Calculated properties

With LDA, we obtain for the (100) surface of MgCd2Zn2S5 (Imm2) (7.9 Å film) an electron affinity of 4.07 eV.
Calculations on a nanosheet of Sn₂InSbTe₅ (Cmc2₁, No. 36) (1 layer) with HSE06 yield an electron affinity of 3.87 eV.
Calculations on the AuAlS₂ (001) surface (C2/c, No. 15) (11.7 Å film) with HSE12s yield an electron affinity of 3.72 eV.
Calculations on the AgCd₂GaS₄ (100) surface (I4̄2m, No. 121) (5.7 Å film) with PBEsol yield an electron affinity of 4.56 eV.
With LDA, we obtain for a nanosheet of WMoSSe₃ (Pm, No. 6) (1 layer) (remark: doubtful) an electron affinity of 4.29 eV.
With HISS, we obtain for the (11-20) surface of BiGaO3 (R-3) (10.3 Å film) an electron affinity of 2.84 eV.
Calculations on a (100)-cut slab of Tl₂HSBr (about 12 Å thick (on the ordered crystal's own axes), with In for the outermost Tl) with HSE06 yield an electron affinity of 2.84 eV.
With HLE17, we obtain for the ordered Cd₀.₇₅Hg₀.₂₅S (110) surface (Pmn2₁, No. 31) (10.8 Å film) an electron affinity of 5.23 eV.